Calculated properties

- SiO2(101) (α-cristobalite, single SiOH: 4.9 nm⁻²), C atom (in a molecule with no bond to the surface; bonded to 2 C and S) of intact adsorbed PhSH, adsorbate coverage of 0.61 per nm²: HSE06 ΔSCF on r²SCAN+rVV10 geometries (remark: not checked against measurements) core-level C 1s binding-energy shift (relative to C bonded to 2 C and S in gaseous PhSH) 0.00 eV